1. the aqueous cleavage of the In-O bond of In(OH)2(H2O)-OIn(OH)2(H2O) (a cluster model of In2O3) by acid hydrolysis with H3O⁺, 3 further explicit waters, etchant at 1 mol/L, hydrolysis: LC-ωPBE-D3(BJ)/SMD//B3LYP-D4 (remark: this method missed its lab check; includes the metal's uptake of water; the metal may hold too few waters; forms with a further bridge, which can be much lower, were left out) free energy of the pre-reaction complex with respect to the isolated reactants at 25 °C -74.7 kJ/mol, relative Gibbs free energy of the In–O cleavage TS at 25 °C (separated reactants = 0) -26.1 kJ/mol, free energy of the product complex with respect to the isolated reactants at 25 °C -48.4 kJ/mol
2. low-density amorphous InGaZnO₄ (4.75 g/cm³), O atom (bonded to 1 In, 1 Ga and 2 Zn at 1.84 to 2.20 Å), sample 1, generated by quenching, no defect introduced: LAK on r2SCAN geometries (remark: such values missed their lab check; a learned potential made the glass) ¹⁷O quadrupole coupling constant (C_Q) 4.03 MHz
3. monoclinic HfO2(010) between Pt(111) electrodes, Hf atom (bonded to 6 O at 2.04 to 2.36 Å and 1 Pt at 2.73 Å; 2.5 Å into the monoclinic HfO2(010) from the electrode's outer plane) in a stack: LAK ΔSCF on r2SCAN geometries (remark: atoms' shifts narrowly missed their lab check; one small model of the interface; the oxide's binding energies are probably too high) Hf 4f XPS binding energy difference (solid vs. Fermi level minus gas-phase HfF₄ vs. vacuum level) -9.09 eV
4. diamond-cubic Ge (Fd-3m), C on Ge's site next to interstitial H, at the measured lattice, charge -1, C3v symmetry, local vibrational mode: the 2nd highest of 4, a bend or wag of H across its bond to C, 2-fold degenerate: r²SCAN harmonic frequency shift on replacing the defect's hydrogen with deuterium -287.5 1/cm, harmonic frequency ratio r = ω(H)/ω(D) for deuterium substitution of the defect's hydrogen 1.372, ¹²C→¹³C isotope shift of the harmonic frequency for the defect's C atom -1.5 1/cm